[OFR2] Co3Al (space group Pm-3m): density of states within about 0.4 eV of the Fermi level = 1.095 states/eV per atom, spin polarisation near the Fermi level = -74.54 %, largest spin moment on one atom = 1.375 μB